Crystal & Symmetry & experimental value & Theory & Result \\
\hline
Pb₂CdWO₆ & No. 31 & - & r²SCAN+rVV10 & density 9.38 g/cm³; E$_{coh}$ per atom 5.09 eV/atom \\
monoclinic Li$_3$Cr$_2$VO$_6$ & C2/m & - & r²SCAN+U & density 4.27 g/cm³; formation energy with respect to competing phases 1 meV atom⁻¹ \\
trigonal LiGaS$_2$ (lithium gallium disulfide) & P3$_1$21 & LiGaS2 (Pna21): density = 2.94 g/cm³ (calculated X-ray density) & vdW-DF3-opt2 & density 3.01 g/cm³; formation energy with respect to competing phases 82 meV atom⁻¹ \\
tetragonal ordered Cs$_{0.75}$Li$_{0.25}$Pb & P$\bar{4}$m2 & - & DFT (PBE) & density 5.28 g/cm³; formation energy with respect to competing phases 36 meV atom⁻¹; E$_{coh}$ per atom 2.18 eV/atom; electronic DOS g(E$_F$) 0.02 per eV per atom \\